First-principles data

ordered Cs0.25K0.75VN2 (space group P-4m2, tetragonal) by DFT-PBEsol (remark: doubtful: the cell and its end members may not have kept one structure) → mixing energy relative to CsVN2 and KVN2 in the Fd-3m structure -1.071 meV atom⁻¹
ordered Cs0.5K0.5VN2 (space group I-4m2, tetragonal) by MACE-MPA-0 (machine-learned potential) → mixing energy relative to CsVN2 and KVN2 in the Fd-3m structure 3.189 meV atom⁻¹